Computed values

We ran DFT-r2SCAN on trigonal NaLiNb2Te4 (P-3m1) (lattice fixed to that of NaLiNb2Se4) and found that its incompressibility is 133 GPa. When In5HfN6 (C2/m) is calculated with DFT-r2SCAN, the density is 8.933 g/cm³, the average nearest-neighbor distance is 2.283 Å, the unit cell dimension a is 5.793 Å, the unit-cell parameter b is 9.943 Å, the lattice constant c is 5.750 Å and the interaxial angle β in the conventional cell is 110.1 °. When rhombohedral CoCr2TiSe6 (R3) is calculated with DFT-HSE06 (remark: doubtful: the run may have ended in a false, metastable or unconverged electronic or spin state), the max. atomic spin moment ms is 3.128 μ_B. We ran DFT-PBEsol on Ba3Si2Ge2 (Immm) and found that its lowest zone-center optical phonon frequency (negative if imaginary) is 48.50 cm⁻¹. When Mg2SnSe4 (I-42m) is calculated with WC, the average volume per atom is 28.1 A^3/atom. We ran DFT-PBEsol on tetragonal Al7PSb6 (I-4m2) (remark: without LO-TO splitting) and found that its maximum zone-center phonon frequency (no LO-TO splitting) is 370 cm⁻¹. When tetragonal CrHfF6 (I4/mmm) is calculated with SevenNet-0 (machine-learned potential), the lowest zone-center optical phonon frequency (negative if imaginary) is -51.01 cm⁻¹. We ran SevenNet-l3i5 (machine-learned potential) on hexagonal ZrRhGa (P63/mmc) (remark: without LO-TO splitting) and found that its maximum zone-center phonon frequency (no LO-TO splitting) is 220 cm⁻¹.